DFT results

hexagonal La2O3, vacancy-Ge pair (V_La–Ge_La), charge -2, atom: O with 1 Ge at 1.76 Å and 3 La at 2.53 to 3.06 Å, 1.8 Å from the defect / HSE06 ΔSCF on r2SCAN geometries (remark: such values missed their lab check) / O 1s binding energy shift with respect to the corresponding site in the pristine bulk 0.85 eV / O 1s core-level binding energy shift relative to the average over O sites in the perfect crystal 0.98 eV
hafnon (HfSiO4), H-Si pair (H_i–Si_Hf), charge +1, atom: O with 2 Si at 1.67 to 1.69 Å and 1 Hf at 2.19 Å, 1.7 Å from the defect / r2SCAN ΔSCF (remark: such values missed their lab check) / E_B(O 1s) − E_B(O 1s, perfect crystal) 1.82 eV / O 1s initial-state CLS vs. defect-free bulk 1.44 eV / final-state contribution to the O 1s core-level shift relative to the perfect crystal 0.38 eV